Calculated properties

| formula | space group | system | functional | remark | magnetization M [μB per atom] |
|---|---|---|---|---|---|
| CoFeB | No. 69 | - | GGA-PBE | - | 0.98 |
| (110) Heusler SnMnNi2 surface | - | slab thickness = 6.4 Å | LDA | - | 1.11 |
| (100) NiLiO2 surface | No. 12 | slab thickness = 9.6 Å | GGA-PBE | - | 0.26 |
| NbTiO4 | - | (100)-oriented film, ~10 Å thick ({110} of the parent tetragonal lattice), outermost O replaced by Se | GGA-PBEsol | - | 0.06 |
| (110) Heusler Ni2MnSb surface | - | slab thickness = 4.2 Å | r²SCAN | - | 1.29 |
| β-V2Mn2O7 | - | - | HSE03 | - | 0.91 |
| Mg4ZnO5 | - | (100) film, about 9 Å thick ({211} on the underlying cubic axes), with Cu for the outermost Mg | GGA-PBEsol | - | 0.04 |
| (010) MnNb surface | No. 65 | slab thickness = 8.9 Å | LDA | - | 0.26 |
| (100) FeLiAs surface | No. 129 | slab thickness = 3.8 Å | GGA-PBEsol | - | 0.73 |
| Ni6Co | No. 12 | - | vdW-DF | - | 0.76 |
| molysite (FeCl3) | - | 2D form, 2 layers thick | rev-vdW-DF2 | not the ground state | 1.25 |
| (001) EuTe surface | No. 225 | slab thickness = 15.9 Å | revPBE | - | 3.50 |